Task: estimate the DFT (r2SCAN) result for Ba1 Bi2 O4 (P1, triclinic).
Answer: formation energy -1.72 eV per atom

Task: estimate the DFT (r2SCAN) result for HoSc3Se (Pbcm).
Answer: density 5.07 g/cm^3, signed distance to the hull of all other phases (positive above) 20 meV atom⁻¹ and total density of states (TDOS) at EF 0.68 per eV per atom

Task: estimate the DFT (r2SCAN) result for CsPt5SnTe2 (Cmcm).
Answer: density 11.84 g/cm^3, signed distance to the hull of all other phases (positive above) 272 meV atom⁻¹, crystal binding energy relative to isolated atoms 4.38 eV per atom and total density of states (TDOS) at EF 0.37 per eV per atom

Task: estimate the hybrid DFT (HSE06) result for pyrochlore lanthanum hafnate (Fd-3m, cubic).
Answer: calculated direct gap Eg^dir 5.95 eV, density 7.96 g/cm^3 and signed distance to the hull of all other phases (positive above) -66 meV atom⁻¹
In experiments on it, the density is 7.84 g/cm³ (pyrochlore).